DFT results

Task: estimate the r²SCAN result for LiEuLuS3 [C2/m, No. 12].
Answer: maximum integrated spin magnetization within an atomic sphere 6.78 μ_B